Task: estimate the r2SCAN+rVV10 result for the reaction Ru(cymene)(chd) → Ru(cymene)* + chd* (Ru(cymene)(chd) = (1,3-cyclohexadiene)(p-cymene)ruthenium) at a full inhibitor layer of acetic acid (bound by AcOH → C2H3O2* + ½ H2; 5.6 per nm²) on clean (100) surface of TiN (supercell area of 1.78 nm²) (remark: not checked against measurements; a surface atom is drawn up, over an unknown barrier; from a constrained structure, not a true saddle; its electronic state is in doubt; the inhibitors move aside, over an unknown barrier).
Answer: transition-state energy relative to the separated reactants 5.77 eV and reaction barrier from the adsorbed state 6.45 eV

Q: What does transition-state theory on HSE06-D3(BJ)//r2SCAN+rVV10 give for HfCl4 adsorbed on a full inhibitor layer of bis(dimethylamino)dimethylsilane (bound by SiMe2(NMe2)2 + H* → SiC4H12N* + C2H7N; 2.0 per nm²) on Mo native oxide, modeled as a-MoO$_{3}$ with 4.1 OH/nm² (1.46 nm² slab cell, gas phase at 10 Pa) (remark: not checked against measurements; one patch of a glass that a learned potential made; with estimated vibrations)?
A: The log10 of the fractional coverage of physisorbed or chemisorbed intact molecules in equilibrium with the gas at 250 °C, not counting reactions is -4.8.

Q: What does transition-state theory on r2SCAN+rVV10 give for the reaction C4H10O3P* + H2O → BuPO3H2 + OH* at a full inhibitor layer of butylphosphonic acid (bound by BuPO3H2 → PC4H10O3* + H*; 3.8 per nm²) on bare TiSi$_{2}$(001) in the C54 phase (1.57 nm² slab cell, gas phase at 10 Pa) (remark: this method missed its lab check on layers' densities and losses; includes a rearrangement of the surface; the saddle may be that of another motion; the slab has a lower form)?
A: The Arrhenius activation energy of the surface reaction starting from the adsorbed state at 250 °C is 0.94 eV, the log10 of the attempt frequency for reaction from the adsorbed state in s⁻¹ at 250 °C is 13.7 and the lg(k/s⁻¹) for the reaction starting from the adsorbed state, 250 °C is 4.7.

Task: estimate the transition-state theory on rev-vdW-DF2//r2SCAN+rVV10 result for the reaction Ru(dmbd)(CO)3 → Ru(dmbd)(CO)2* + CO (Ru(dmbd)(CO)3 = tricarbonyl(2,3-dimethylbutadiene)ruthenium) on Si(100)-(2×1):NH$_{2}$,H (one pair per dimer, NH$_{2}$ confined to one side of the dimer row) (1.18 nm² slab cell, gas phase at 10 Pa) (remark: this method missed its lab check on sticking probabilities).
Answer: Arrhenius activation energy of the surface reaction starting from the adsorbed state at 250 °C 1.59 eV, lg(k/s⁻¹) for the reaction starting from the adsorbed state, 250 °C -2.3, decadic logarithm of the reverse reaction rate constant, k in s⁻¹, at 250 °C 8.4 and log10 of the probability of reaction per gas-surface collision at 250 °C -15.8

Q: What does transition-state theory on r2SCAN+rVV10 give for the reaction O-[C3H9Si]* + Ru(EtCp)2 → O-Ru(EtCp)* + [C3H9Si]EtCp (Ru(EtCp)2 = bis(ethylcyclopentadienyl)ruthenium) at a full inhibitor layer of (dimethylamino)trimethylsilane (bound by SiMe3(NMe2) + H* → SiC3H9* + C2H7N; 2.3 per nm²), less one molecule per cell, on hydroxylated rutile SnO$_{2}$(110) (4.7 terminal and 4.7 bridging OH per nm²) (1.29 nm² slab cell, gas phase at 10 Pa) (remark: not checked against measurements; a higher saddle may lie on the way; a product has no bond to the surface, and might desorb; from a constrained structure, not a true saddle; may be too low, as electrons probably enter the slab's coarsely sampled conduction band; other bonds change too; sensitive to the slab's thickness; the true top may be higher; with estimated vibrations)?
A: The log₁₀ of the net reaction rate per surface site (s⁻¹) at 150 °C, side reactions ignored is -51.4, the log₁₀ of the net reaction rate per surface site (s⁻¹) at 250 °C, side reactions ignored is -40.9 and the log₁₀ of the net reaction rate per surface site (s⁻¹) at 350 °C, side reactions ignored is -33.8.

Task: estimate the r2SCAN+rVV10 result for the reaction Hf(MeCp)2Me(OMe) → Hf(MeCp)2(OMe)* + Me* (Hf(MeCp)2Me(OMe) = methoxo(methyl)bis(methylcyclopentadienyl)hafnium) on bare a-HfO$_{2}$ (supercell area of 1.19 nm²) (remark: not checked against measurements; one patch of a glass that a learned potential made).
Answer: ΔE$_{r}$ for forming the adsorbed products from the non-interacting reactants -2.94 eV

Q: What does transition-state theory on rev-vdW-DF2//r2SCAN+rVV10 give for the reaction [C4H9S]* + MoO2Cl2 → Cl* + [C4H9S]MoO2Cl* at a full inhibitor layer of butanethiol (bound by BuSH + OH* → C4H9S* + H2O; 3.0 per nm²) on hydroxylated monoclinic ZrO2(-111), with 4.5 bridging OH per nm² (1.33 nm² cell, gas at 10 Pa) (remark: not checked against measurements; from a constrained structure, not a true saddle; in the adsorbed product the ligand only bridges to the surface; no saddle was found; the product can fall back, so it assumes a further step that takes 1 s; with estimated vibrations)?
A: The log₁₀ of the net reaction rate per surface site (s⁻¹) at 250 °C, side reactions ignored is 1.6, the log₁₀ of the net reaction rate per surface site (s⁻¹) at 400 °C, side reactions ignored is -0.1 and the log₁₀ of the net reaction rate per surface site (s⁻¹) at 550 °C, side reactions ignored is -2.7.

Q: What does transition-state theory on ωB97M-V//r2SCAN+rVV10 give for the reaction O-H* + Ir(MeCp)(chd) → O-Ir(chd)* + MeCpH (Ir(MeCp)(chd) = (1,3-cyclohexadiene)(methylcyclopentadienyl)iridium) on methyl-functionalized amorphous SiO$_{2}$ (model of SiOCH) with 2.8 Si-CH$_{3}$/nm² and 1.4 OH/nm² (1.45 nm² slab cell, gas phase at 10 Pa) (remark: not checked against measurements; one patch of a glass that a learned potential made; the slab may have a lower form)?
A: The Arrhenius desorption energy E$_{des}$ of the gaseous product, T = 250 °C is 1.20 eV and the log10 of the first-order rate constant for desorption of the gaseous product in s⁻¹ at 250 °C is 6.8.

Q: What does r2SCAN+rVV10 give for the reaction O-H* + Ru(tmm)(CO)3 → O-Ru(CO)3(tmm·H)* (Ru(tmm)(CO)3 = tricarbonyl(trimethylenemethane)ruthenium) on hydroxylated (0001) surface of hexagonal La$_{2}$O$_{3}$ with 10.0 OH groups per nm² (supercell area of 1.20 nm²) (remark: this method missed its lab check on barriers; includes a rearrangement of the surface; the saddle may be that of another motion; the slab has a lower form; the surface has many forms, and lower ones may exist)?
A: The reaction barrier from the adsorbed state is 0.97 eV.

Task: estimate the optB88-vdW//r2SCAN+rVV10 result for the reaction [C6H5N]H* + HfCl4 → [C6H5N]HfCl3* + HCl at a full inhibitor layer of aniline (bound by aniline → C6H6N* + H*; 3.6 per nm²) on bare CoSi2(111), ending in a Si-Co-Si trilayer (1.10 nm² cell) (remark: not checked against measurements; other bonds change too).
Answer: ΔE$_{r}$ for non-interacting reactants going to non-interacting products 0.55 eV

Q: What does optB88-vdW//r2SCAN+rVV10 give for the reaction MoO2Cl2 → MoO2Cl* + Cl* at a full inhibitor layer of aniline (bound by aniline → C6H6N* + ½ H2; 3.7 per nm²), less one molecule per cell, on bare Cu(110) (1.08 nm² cell) (remark: not checked against measurements)?
A: The ΔE$_{r}$ for forming the adsorbed products from the non-interacting reactants is -2.51 eV.

Task: estimate the transition-state theory on optB88-vdW//r2SCAN+rVV10 result for the reaction HfCl4 → HfCl3* + Cl* at a full inhibitor layer of (dimethylamino)trimethylsilane (bound by SiMe3(NMe2) → SiC3H9* + C2H6N*; 1.1 per nm²), less one molecule per cell, on (0001)-oriented Ru with a (2×2) superstructure of hcp-bound O (one O per four surface Ru atoms) (1.76 nm² slab cell, gas phase at 10 Pa) (remark: not checked against measurements; the product can fall back, so it assumes a further step that takes 1 s; with estimated vibrations).
Answer: log₁₀ of the net reaction rate per surface site (s⁻¹) at 150 °C, side reactions ignored -3.3, log₁₀ of the net reaction rate per surface site (s⁻¹) at 250 °C, side reactions ignored -2.6 and log₁₀ of the net reaction rate per surface site (s⁻¹) at 350 °C, side reactions ignored -2.1

Q: What does transition-state theory on ωB97M-V//r2SCAN+rVV10 give for H2 adsorbed on amorphous TiO$_{2}$ surface with an OH density of 4.1 nm⁻² and chemisorbed O-MoO$_{2}$(acac)* formed when MoO$_{2}$(acac)2 reacts at O-H* and releases Hacac (1.46 nm² slab cell, gas phase at 10 Pa) (remark: not checked against measurements; one patch of a glass that a learned potential made; the precursor's own reaction is doubtful)?
A: The log10 of the fractional coverage of physisorbed or chemisorbed intact molecules in equilibrium with the gas at 250 °C, not counting reactions is -8.0.

Q: What does transition-state theory on rev-vdW-DF2//r2SCAN+rVV10 give for MoO2Cl2 adsorbed on a full inhibitor layer of phenylphosphonic acid (bound by PhPO3H2 → PC6H6O3* + ½ H2; 2.0 per nm²) on bare Mo(110) (1.54 nm² cell, gas at 10 Pa) (remark: not checked against measurements; with estimated vibrations)?
A: The log10 of the fractional coverage of physisorbed or chemisorbed intact molecules in equilibrium with the gas at 400 °C, not counting reactions is -0.1.

Task: estimate the HSE06-D3(BJ)//r2SCAN+rVV10 result for MoCl5 adsorbed on a full inhibitor layer of FC6H4NH2 (bound by FC6H4NH2 + OH* → C6H5NF* + H2O; 3.6 per nm²) on amorphous Al$_{2}$O$_{3}$ surface with an OH density of 7.2 nm⁻² (supercell area of 1.11 nm²) (remark: not checked against measurements; one patch of a glass that a learned potential made; the adsorbed precursor is ionized, so this holds only at about one per cell; the slab has a lower form).
Answer: molecular adsorption energy (negative if bound) -1.40 eV

Q: What does transition-state theory on r2SCAN+rVV10 give for the reaction Mo(CO)6 → Mo(CO)5* + CO* at a full inhibitor layer of ethanethiol (bound by EtSH → C2H5S* + ½ H2; 6.1 per nm²), less one molecule per cell, on bare W(110) (1.48 nm² cell, gas at 10 Pa) (remark: not checked against measurements; from a constrained structure, not a true saddle; other bonds change too; the inhibitors move aside, over an unknown barrier; the top is only an upper limit; the top may be a constrained point on the way into the layer; with estimated vibrations)?
A: The log10 of the attempt frequency for reaction from the adsorbed state in s⁻¹ at 250 °C is 10.4.

Q: What does transition-state theory on r2SCAN+rVV10 give for (1-ethyl-1,4-cyclohexadiene)(ethylbenzene)ruthenium adsorbed on clean (0001) facet of Co (1.47 nm² slab cell, gas phase at 10 Pa) (remark: the adsorbed molecule has a nearly broken bond)?
A: The log10 of the fractional coverage of physisorbed or chemisorbed intact molecules in equilibrium with the gas at 250 °C, not counting reactions is 0.0.

Task: estimate the r2SCAN+rVV10 result for bis(ethylbenzene)molybdenum adsorbed on native cobalt oxide, modelled as wurtzite CoO(0001) with 5.7 bridging OH/nm² (supercell area of 1.40 nm²) (remark: not checked against measurements).
Answer: molecular adsorption energy (negative if bound) -1.12 eV

Q: What does transition-state theory on r2SCAN+rVV10 (no better than guessing on published processes) give for the initial uptake of isopropoxodimethylaluminium with no inhibitor on disordered RuO$_{2}$ layer on an Ru(0001) substrate, with 3.8 OH per nm² as a model of ruthenium's native oxide, versus an amorphous SiO$_{2}$ surface with 4.1 OH per nm² (precursor partial pressure 10 Pa) (remark: this method missed its lab check on sticking probabilities; first steps on ideal surfaces, not a film's selectivity; one patch of a glass that a learned potential made; the reference surface relaxed to a lower form; the slab has a lower form; this approach missed its lab check on selectivity; uptake on SiO2 may be too high; uptake on oxidised Ru may be too high)?
A: The lg of the uptake rate on surface-oxidised Ru relative to that on SiO$_{2}$, at 150 °C is 0.0, the lg of the uptake rate on surface-oxidised Ru relative to that on SiO$_{2}$, at 250 °C is 0.0 and the lg of the uptake rate on surface-oxidised Ru relative to that on SiO$_{2}$, at 350 °C is 0.0.

Q: What does r2SCAN+rVV10 give for tetrakis(dimethylamido)hafnium adsorbed on a full inhibitor layer of (3-aminopropyl)triethoxysilane (bound by APTES → SiC9H22NO3* + H*; 1.7 per nm²) on amorphous Si3N4 with 4.3 NH2 and 4.3 NH per nm² (1.16 nm² cell) (remark: one patch of a glass that a learned potential made; the reference layer relaxed to a lower form; the slab has a lower form)?
A: The minimum interatomic distance between Hf of the adsorbed molecule and O of the inhibitor layer is 2.46 angstrom, the z(Hf, precursor) − z(top heavy atom, undisturbed layer) is -1.0 angstrom and the net Bader charge of the adsorbed molecule is 0.02 e.

Task: estimate the transition-state theory on r2SCAN+rVV10 result for MoO2Cl2 adsorbed on a full inhibitor layer of pyridine (bound by pyridine → C5H4N* + ½ H2; 4.2 per nm²), less one molecule per cell, on clean (111) facet of Pt (1.67 nm² slab cell, gas phase at 10 Pa) (remark: not checked against measurements; with estimated vibrations).
Answer: log10 of the fractional coverage of physisorbed or chemisorbed intact molecules in equilibrium with the gas at 400 °C, not counting reactions -1.2

Q: What does rev-vdW-DF2//r2SCAN+rVV10 give for the reaction HfCl4 → HfCl4* (between the inhibitors) at a full inhibitor layer of (dimethylamino)trimethylsilane (bound by SiMe3(NMe2) → SiC5H14N* + ½ H2; 2.0 per nm²) on clean (111) facet of Rh (supercell area of 0.99 nm²) (remark: not checked against measurements; its electronic state is in doubt; r2SCAN+rVV10's magnetism here may be an artefact; the inhibitors move aside, over an unknown barrier; the top may be a constrained point on the way into the layer)?
A: The transition-state energy relative to the separated reactants is 0.09 eV and the reaction barrier from the adsorbed state is 0.71 eV.

Task: estimate the HSE06-D3(BJ)//r2SCAN+rVV10 result for the reaction MoF6 → MoF5* + F* on ZnO(0001) (wurtzite, hydroxylated, bridging OH 5.6/nm²) (supercell area of 1.08 nm²) (remark: r2SCAN+rVV10 missed its lab check on barriers; includes a rearrangement of the surface; other bonds change too; the polar slab has an unscreened field).
Answer: reaction barrier from the adsorbed state 0.16 eV

Q: What does rev-vdW-DF2//r2SCAN+rVV10 give for the reaction O-[C3H9Si]* + Ru(EtCp)2 → O-Ru(EtCp)* + [C3H9Si]EtCp (Ru(EtCp)2 = bis(ethylcyclopentadienyl)ruthenium) at a full inhibitor layer of (dimethylamino)trimethylsilane (bound by SiMe3(NMe2) + H* → SiC3H9* + C2H7N; 3.3 per nm²) on Si$_{0.5}$Ge$_{0.5}$(100) with OH on each dimer's Si and H on its Ge, on alternate sides of the row (supercell area of 1.22 nm²) (remark: not checked against measurements; from a constrained structure, not a true saddle; one random arrangement of the alloy)?
A: The transition-state energy relative to the separated reactants is 6.05 eV and the reaction barrier from the adsorbed state is 6.54 eV.

Q: What does transition-state theory on optB88-vdW//r2SCAN+rVV10 give for the reaction MoCl5 → MoCl4* + Cl* at a full inhibitor layer of (dimethylamino)trimethylsilane (bound by SiMe3(NMe2) + H* → SiC3H9* + C2H7N; 3.9 per nm²), less one molecule per cell, on amorphous Ta2O5 with 4.7 OH per nm² (1.27 nm² cell, gas at 10 Pa) (remark: not checked against measurements; a higher saddle may lie on the way; a product has no bond to the surface, and might desorb; an unconfirmed saddle; one patch of a glass that a learned potential made; the slab has a lower form; with estimated vibrations)?
A: The decadic logarithm of the reverse reaction rate constant, k in s⁻¹, at 400 °C is 3.3.

Q: What does r2SCAN+rVV10 give for 3-hexyne adsorbed on bare c-TaN(100) (distorted) (supercell area of 1.54 nm²) (remark: a structure isn't fully relaxed; the ideal slab's distortion is peculiar to this cell)?
A: The supercell dipole moment change due to adsorption, positive when the positive end points to the vacuum is 0.24 e Å, the adsorbate-induced work function shift is -0.29 eV, the zero-point energy correction to the adsorption energy is 0.01 eV and the harmonic ΔS of adsorption at 250 °C and 1 bar is -192 J/(mol K).

Q: What does transition-state theory on r2SCAN+rVV10 give for MoCl5 adsorbed on a full inhibitor layer of aniline (bound by aniline → aniline*; 1.3 per nm²) on clean (111) facet of Ir (supercell area of 1.59 nm²) (remark: not checked against measurements; with estimated vibrations)?
A: The Arrhenius desorption activation energy of the intact molecule at 400 °C is 4.36 eV, the log10 of the pre-exponential for desorption of the adsorbed molecule without reaction, in s⁻¹, at 400 °C is 19.1, the log10 of the molecular desorption rate constant in s⁻¹ at 250 °C is -23.0, the log10 of the molecular desorption rate constant in s⁻¹ at 400 °C is -13.6 and the log10 of the molecular desorption rate constant in s⁻¹ at 550 °C is -7.7.

Q: What does optB88-vdW//r2SCAN+rVV10 give for tetrakis(dimethylamido)hafnium adsorbed on a full inhibitor layer of bis(dimethylamino)dimethylsilane (bound by SiMe2(NMe2)2 + H* → SiC4H12N* + C2H7N; 1.9 per nm²), less one molecule per cell, on amorphous-like RuO$_{2}$ layer on Ru(0001) with 3.8 surface OH per nm² (modelling Ru's native oxide) (supercell area of 1.57 nm²) (remark: not checked against measurements; its electronic state is in doubt; one patch of a glass that a learned potential made)?
A: The molecular adsorption energy (negative if bound) is -2.13 eV.

Q: What does transition-state theory on r2SCAN+rVV10 (no better than guessing on published processes) give for the initial uptake of tricarbonyl(trimethylenemethane)ruthenium with no inhibitor on H-terminated Si$_{0.5}$Ge$_{0.5}$(100)-(2×1) with each dimer atom singly H-capped vs. non-crystalline SiO$_{2}$ with 4.1 OH per nm² (precursor partial pressure 10 Pa) (remark: this method missed its lab check on sticking probabilities; first steps on ideal surfaces, not a film's selectivity; one patch of a glass that a learned potential made; the limits are for a further step that takes 1 s or no time; the reference surface relaxed to a lower form; the slab has a lower form; this approach missed its lab check on selectivity; uptake on H-terminated SiGe is rough)?
A: The common logarithm of the uptake rate on H-terminated SiGe normalized to that on SiO$_{2}$ (lower limit, 250 °C) is -7.7, the common logarithm of the uptake rate on H-terminated SiGe normalized to that on SiO$_{2}$ (lower limit, 350 °C) is -6.1, the upper bound on log10 of the uptake rate ratio of H-terminated SiGe to SiO$_{2}$ at 250 °C is -6.2 and the upper bound on log10 of the uptake rate ratio of H-terminated SiGe to SiO$_{2}$ at 350 °C is -2.8.